First-principles data

- Mg4Nb2O9 (P3): MACE-MPA-0 (machine-learned potential) energy relative to the ordered P-3c1 structure 92.11 meV/atom